First-principles data

r2SCAN meta-GGA run on monoclinic SrLi2GeS2Se2 (C2, No. 5), -1% biaxial strain in the (001) plane (remark: without LO-TO splitting) finished: highest phonon wavenumber at q = 0 (without LO–TO splitting) = 396 1/cm
r2SCAN+D3(BJ) run on rhombohedral AlTe (R-3m, No. 166) finished: cell length a = 4.093 angstrom, c-axis length = 25.92 angstrom, density = 4.095 g/cm3, average nearest-neighbour interatomic distance = 2.609 angstrom
r2SCAN meta-GGA run on cubic LiTaRuPb (F-43m, No. 216) finished: average κL at 300 K = 7.787 W/m·K, direction-averaged lattice contribution to the thermal conductivity at 300 K with every element isotopically pure = 7.849 W/m·K
DFT (PBEsol) run on rhombohedral ordered Mg0.75Zn0.25Se (R-3m, No. 166) finished: cell volume per atom = 19.8 Å³/atom
PET-OMat-S (machine-learned potential) run on defect chalcopyrite MnGa2Se4, -3.6% biaxial strain in the (001) plane finished: strain energy = 9.378 meV/atom, half-trace of the in-plane stress tensor (compression negative) = -1.685 GPa
HSE06 hybrid DFT run on Ni3CuAl2 (P4/mmm) (remark: without LO-TO splitting) finished: highest phonon wavenumber at q = 0 (without LO–TO splitting) = 361 1/cm
DFT (PBEsol) run on trigonal MgCdBe4Te6 (P3m1, No. 156) (remark: without LO-TO splitting) finished: highest phonon wavenumber at q = 0 (without LO–TO splitting) = 496 1/cm
evGW@r2SCAN run on CdZnS2 (P63mc) finished: computed electronic band gap = 2.91 eV